Simulation summary

## β-Ga2O3 (space group C2/m), Li on Ga's site next to S on O's site, charge +2, at a 6-fold site of Ga and a 4-fold site of O, C1 but nearly Cs symmetry, local vibrational mode: the highest of 2
PBEsol at r2SCAN's lattice results
remark: its lab check passed, but had no case like this
harmonic vibrational frequency: 868 cm^-1

## (101)-oriented alpha-cristobalite SiO2 with 4.9 Q3 Si-OH surface sites per nm², band of the rock of CH3 bonded to N (mixed with the antisymmetric N-C stretch of CH3 bonded to N; the 3rd highest in wavenumber of 3 such; 6 modes per cell) at the reacting site after the step B-O-H* + Hf(NMe2)4 → B-O-Hf(NMe2)3* + HNMe2 (earlier: BCl3 binds at O-H and loses Cl as HCl, then H2O replaces the grafted group's Cl with OH, releasing HCl (twice)), 1.6 nm² cell
rev-vdW-DF2 results
remark: such values missed their lab check in r2SCAN+rVV10; the product may have lower forms
harmonic vibrational frequency (intensity-weighted average): 1047 cm^-1

## a-InGaZnO4 (6.9 OH/nm²), band of the rock of SiH2 bonded to two O (mixed with the skeletal bend at SiH2 bonded to two O; one mode per cell) at the reacting site after the step O-SiH3* + H2O → O-SiH2(OH)* + H2 (earlier: SiH3(NiPr2) binds at O-H and loses NiPr2 as HNiPr2), 1.2 nm² cell
r2SCAN+rVV10 results
remark: such values missed their lab check in r2SCAN+rVV10; one small patch, and a learned potential made the glass; the product may have lower forms
harmonic frequency: 739 cm^-1
vibrational wavenumber in the harmonic approximation with hydrogen exchanged for deuterium: 610 cm^-1

## H–Ge(111) (one Ge–H bond per surface Ge), band of the Ge-H stretch of GeH bonded to three Ge (5 modes per cell) at the reacting site before the step Ge-H* + SiMe3(NMe2) → Ge-SiMe3* + HNMe2, 1.2 nm² cell
r2SCAN+rVV10 results
harmonic vibrational frequency (intensity-weighted average): 2051 cm^-1
fundamental frequency in the Morse oscillator model: 1970 cm^-1
vibrational wavenumber in the harmonic approximation with hydrogen exchanged for deuterium: 1460 cm^-1

## otherwise H-terminated Si(110), band of the wag of BH2 bonded to two Ge (one mode per cell) at the reacting site after the step B2H6(g) → BH3* + BH3(g) (at two bonded surface atoms (bare Ge and bare Ge)), 1.3 nm² cell
r2SCAN+rVV10 results
remark: the product may have lower forms
harmonic frequency: 714 cm^-1
vibrational wavenumber in the harmonic approximation with hydrogen exchanged for deuterium: 536 cm^-1

## hydroxylated α-Al2O3(0001) (15.3 bridging OH/nm²), band of the rock of CH3 bonded to Al (the higher in wavenumber of 2 such; 2 modes per cell) at the reacting site after the step O-SiMe3* + AlMe3 → O-AlMe2* + SiMe4 (earlier: SiMe3(NMe2) binds at O-H and loses NMe2 as HNMe2), 1.4 nm² cell
r2SCAN+rVV10 results
remark: such values missed their lab check in r2SCAN+rVV10; the product may have lower forms
harmonic vibrational frequency (intensity-weighted average): 727 cm^-1

## zinc-blende GaP (space group F-43m), interstitial H next to interstitial H, charge 0, D2d symmetry, local vibrational mode: the highest of 3, mainly a stretch of H-H
HSE06 at r2SCAN's lattice results
harmonic wavenumber for a supercell of 64 lattice sites with single-k-point sampling: 4130 cm^-1

## β-Si3N4(0001) covered with NH2 (6.0 nm⁻²) and NH (6.0 nm⁻²), band of the antisymmetric N-H stretch of hydrogen-bonded NH2 bonded to Si (one mode per cell) at the reacting site after the step Ru(chd)(CO)3 → Ru(chd)(CO)2* + CO (chd = 1,3-cyclohexadiene), 1.5 nm² cell
GGA-PBEsol results
remark: such values missed their lab check in r2SCAN+rVV10; the product may have lower forms
harmonic frequency: 3518 cm^-1

## InP (indium phosphide), complex formed by a P-on-In antisite and C at the P position (P_In–C_P), charge +1, C3v symmetry, local vibrational mode: the highest of 8 found about its light atoms, mainly a stretch of P-C
HSE06 at r2SCAN's lattice results
remark: further local modes may be missing
harmonic wavenumber for a supercell of 64 lattice sites with single-k-point sampling: 661 cm^-1

## GaN (gallium nitride), complex formed by the F interstitial and the F interstitial (F_i–F_i), charge -1, Cs symmetry, local vibrational mode: the highest of 4 found about its light atoms, in a phonon gap
r²SCAN results
remark: its lab check passed, but had no case like this
harmonic vibrational frequency: 492 cm^-1
harmonic LVM frequency for ¹⁵N instead of ¹⁴N at one nitrogen located 2.29 Å from the defect fluorine: 483 cm^-1

## α-quartz germanium dioxide, complex formed by the H interstitial and the H interstitial (H_i–H_i), charge 0, C2 symmetry, local vibrational mode: the highest of 5, mainly a stretch of H-H
RPBE at r2SCAN's lattice results
harmonic vibrational frequency: 4413 cm^-1

## adsorbate-free Al(111), gain peak (mostly the C-C stretch of CH bonded to two C and Ru) in the infrared difference spectrum (after less before, reacting groups only, field normal to the surface, 20 cm-1 line width) of the step RuCp2 → Ru(C5H5)* + C5H5*, 1.1 nm² cell
r2SCAN+rVV10 results
remark: such values missed their lab check in r2SCAN+rVV10; the product may have lower forms
harmonic frequency: 1122 cm^-1

## GaAs(110) surface with each top-layer Ga capped by one OH and each top-layer As by one H, band of the Ga-O stretch of O bonded to Ga and Mo (mixed with the skeletal bend at Mo bonded to Cl and three O; one mode per cell) at the reacting site after the step O-H* + MoO2Cl2 → O-MoO2Cl* + HCl, 1.4 nm² cell
rev-vdW-DF2 results
remark: the product may have lower forms
harmonic frequency: 348 cm^-1

## 2H-tungsten diselenide (space group P63/mmc), complex formed by the Se vacancy and P at the Se position (V_Se–P_Se), 2H polytype, at the measured lattice, charge -1, C1 symmetry, local vibrational mode: the 2nd highest of 3
GGA-PBEsol results
harmonic vibrational frequency: 338 cm^-1

## cubic Y2O3 (space group Ia-3), Si on Y's site next to interstitial H, charge +2, C1 symmetry, local vibrational mode: the 3rd highest of 7, a bend or wag of H across its bond to O
r²SCAN results
harmonic vibrational frequency: 909 cm^-1
ω_harm (defect H → D): 668 cm^-1
harmonic wavenumber after ¹⁶O → ¹⁸O isotopic substitution of one oxygen atom 0.99 Å from the defect's hydrogen: 907 cm^-1

## adsorbate-free Mo(110), band of the scissor of CH2 bonded to two Mo and O (one mode per cell) at the reacting site after the step OMe* → H2C=O* + H* (earlier: OMe is adsorbed alone), 1.1 nm² cell
rev-vdW-DF2 results
remark: such values missed their lab check in r2SCAN+rVV10; the product may have lower forms
harmonic frequency: 1365 cm^-1